lonsdaleite Si, -0.75% biaxial strain in the (0001) plane; r2SCAN; strain energy: 1.763 meV/atom; mean in-plane normal stress in the tension-positive convention: -1.862 GPa
AlBiO3 (#148), +2.4% biaxial strain in the (0001) plane; MACE-MPA-0+D3(BJ) (machine-learned potential); strain energy: 8.200 meV/atom; mean in-plane normal stress in the tension-positive convention: 4.098 GPa
Al4Co3Rh (#229), -2.25% biaxial strain in the (110) plane, other dimensions held; PET-OMAD-S (machine-learned potential); strain energy: 17.83 meV/atom; mean in-plane normal stress in the tension-positive convention: -11.47 GPa
MgNa2Sn (#194), -3% biaxial strain in the (0001) plane; PBEsol; strain energy: 14.57 meV/atom; mean in-plane normal stress in the tension-positive convention: -2.899 GPa
ordered Sn0.5Ge0.5 (#25), -3% uniaxial strain along [010]; GFN1-xTB (tight binding); strain energy: 4.684 meV/atom; stress along the uniaxial loading direction (positive for tension): -1.710 GPa
ordered Mg0.5Zn0.5Te (#156), +2% biaxial strain in the (0001) plane; LDA; strain energy: 5.772 meV/atom; mean in-plane normal stress in the tension-positive convention: 1.533 GPa
PtS2 (#164), -1% biaxial strain in the (0001) plane; PET-MAD-S 1.6+D3(BJ) (machine-learned potential) (remark: doubtful: it relaxed to a cell whose proportions differ from the given one's by over 8%); strain energy: 2.188 meV/atom; mean in-plane normal stress in the tension-positive convention: -1.861 GPa
high cristobalite (O2Si), +3.6% uniaxial strain along [001]; PBE+D3(BJ); strain energy: 5.722 meV/atom; stress along the uniaxial loading direction (positive for tension): 3.120 GPa
MgGeN2 (P3m1), -1% biaxial strain in the (0001) plane; PBEsol; strain energy: 2.549 meV/atom; mean in-plane normal stress in the tension-positive convention: -3.308 GPa
BCSi4Ti12 (#189), +1.6% biaxial strain in the (0001) plane; SevenNet-l3i5 (machine-learned potential); strain energy: 5.466 meV/atom; mean in-plane normal stress in the tension-positive convention: 3.692 GPa
GeO6Si2 (#5), +3.6% biaxial strain in the (001) plane; rigid-ion Morse (force field); strain energy: 7.685 meV/atom; mean in-plane normal stress in the tension-positive convention: 2.360 GPa
β-N4Si3, -1.6% biaxial strain in the (0001) plane; RPBE (remark: doubtful: it includes the strain energy of another functional's geometry); strain energy: 20.08 meV/atom
Cd4SSe2Te (#156), -3% biaxial strain in the (0001) plane; PET-MAD-S 1.6 (machine-learned potential); strain energy: 13.19 meV/atom; mean in-plane normal stress in the tension-positive convention: -2.448 GPa
AgAl2Ni (#160), +1.5% biaxial strain in the (0001) plane; PW91 (remark: doubtful); strain energy: 4.144 meV/atom
ordered Ta0.5Nb0.5Co3 (#187), +2.4% biaxial strain in the (0001) plane; PET-MAD-S 1.6 (machine-learned potential); strain energy: 18.43 meV/atom; mean in-plane normal stress in the tension-positive convention: 10.04 GPa
CdZnO2 (Cm), -2% biaxial strain in the (001) plane; PBEsol; strain energy: 2.793 meV/atom; mean in-plane normal stress in the tension-positive convention: -1.581 GPa
ClPZn2 (#156), -3.6% biaxial strain in the (0001) plane, other dimensions held; LDA; strain energy: 32.61 meV/atom; mean in-plane normal stress in the tension-positive convention: -7.229 GPa
theta-Al2O3 (C2/m), -1.2% uniaxial strain along [001]; MACE-MPA-0 (machine-learned potential); strain energy: 1.311 meV/atom; stress along the uniaxial loading direction (positive for tension): -3.649 GPa
C2Hf5N3 (#12), -3% biaxial strain in the (001) plane; PBE (remark: doubtful); strain energy: 42.12 meV/atom
MnP-type NiSi (Pnma), +1.6% biaxial strain in the (001) plane; MACE-MPA-0 (machine-learned potential); strain energy: 4.623 meV/atom; mean in-plane normal stress in the tension-positive convention: 3.717 GPa
ZrPdS4 (P2/m), +1.2% biaxial strain in the (100) plane; r²SCAN+rVV10; strain energy: 2.510 meV/atom; mean in-plane normal stress in the tension-positive convention: 1.619 GPa
cubic perovskite BaO3Sn, +3% biaxial strain in the (111) plane, other dimensions held; rigid-ion Morse (force field); strain energy: 27.09 meV/atom; mean in-plane normal stress in the tension-positive convention: 9.597 GPa
ordered Cd0.2Zn0.8Se (#119), -2% uniaxial strain along [001]; PBE; strain energy: 1.304 meV/atom; stress along the uniaxial loading direction (positive for tension): -0.805 GPa
BaO6PbTi2 (#123), -2.25% biaxial strain in the (001) plane; PBE (remark: doubtful: it includes the strain energy of another functional's geometry); strain energy: 30.90 meV/atom
Sn2ZrTiO6 (Pmm2), +1.5% uniaxial strain along [010]; MACE-MPA-0 (machine-learned potential); strain energy: 0.892 meV/atom; stress along the uniaxial loading direction (positive for tension): 1.146 GPa
AuCuIn8Mn2 (#89), +1% uniaxial strain along [110]; PET-OMat-S (machine-learned potential); strain energy: 0.427 meV/atom; stress along the uniaxial loading direction (positive for tension): 0.683 GPa
IrCo2Al (Immm), -1.5% uniaxial strain along [100]; MACE-MPA-0 (machine-learned potential); strain energy: 1.344 meV/atom; stress along the uniaxial loading direction (positive for tension): -2.369 GPa
hcp Ag, +2.4% biaxial strain in the (10-10) plane; PBEsol (remark: doubtful); strain energy: 9.140 meV/atom
ordered Ga0.6Al0.4N (#160), +1.5% biaxial strain in the (0001) plane; PET-OMat-S (machine-learned potential); strain energy: 6.645 meV/atom; mean in-plane normal stress in the tension-positive convention: 6.123 GPa
O6PbSrTi2 (#225), +1.5% uniaxial strain along [111]; PBE; strain energy: 2.071 meV/atom; stress along the uniaxial loading direction (positive for tension): 3.768 GPa
Se2W, freestanding sheet, +1% biaxial strain in its plane; SevenNet-l3i5 (machine-learned potential); strain energy: 2.765 meV/atom; avg. in-plane σ2D (tension > 0): 1.360 N/m
hexagonal BaTiO3 (P63/mmc), -3% biaxial strain in the (0001) plane; rigid-ion Morse (force field); strain energy: 25.70 meV/atom; mean in-plane normal stress in the tension-positive convention: -10.92 GPa